{"formula": "clean TiN (100) facet", "case": "reaction [C4H9S]* + WOCl4 → Cl* + [C4H9S]WOCl3* at a full inhibitor layer of butanethiol (bound by BuSH → C4H9S* + ½ H2; 5.6 per nm²), less one molecule per cell,, 1.78 nm² cell", "xc": "r2SCAN+rVV10", "remark": "other bonds change too; the reference layer relaxed to a lower form", "d_TS(W–S), reacting atoms [Å]": 2.32, "d_TS(Cl–Ti), reacting atoms [Å]": 2.36, "d_TS(W–Cl), reacting atoms [Å]": 3.21}